According to DFT-r2SCAN, a Zn atom (neighbours O at 1.87, 1.99 and 2.07 Å; H at 1.72 Å; nearest metal Ga at 2.95 Å; 1.72 Å from the defect) at an O vacancy holding one H (charge 0; as H on metal; the missing O was bonded to 1 Ga and 2 Zn; nearest metals Ga at 1.7 Å, Zn at 2.1 Å, In at 2.6 Å, Zn at 3.0 Å and Zn at 3.4 Å) in amorphous InGaZnO4 (remark: not checked against measurements; a learned potential made the glass; the isotropic part lacks core polarization; this form is never the stable one in HSE06) has a ⁶⁷Zn isotropic hyperfine parameter A_iso of 17.3 MHz, a principal ⁶⁷Zn hyperfine coupling constant of smallest magnitude of 16.1 MHz, a ⁶⁷Zn hyperfine coupling A_yy (intermediate-magnitude principal value) of 16.2 MHz and a ⁶⁷Zn hyperfine principal value (largest in magnitude) of 19.5 MHz.